When Si3Ge (P-4m2) with Mn on 6.25% of the Ge sites (7.5×10²⁰ cm⁻³) (ordered alloy, periodic array of neutral dopants, at the undoped r2SCAN lattice) is calculated with r²SCAN (remark: not checked against measurements), the mean linear lattice strain if the cell were freed is 0.025 %, the lattice strain along c if the cell were freed is 0.590 %, the lattice strain perpendicular to c if the cell were freed is -0.258 %, the linear lattice strain per dopant density is 0.33 Å³ and the calculated change in the band gap from the dopants' lattice strain alone is -0.041 eV.